| Compound | Method | Gate voltage [V] | CET [nm] |
|---|---|---|---|
| CH3\|Si2\|Cl at +1.5% strain with 23×10¹² electrons per cm² | VASP (PBE, rigid bands) | 3.58 | 1.63 |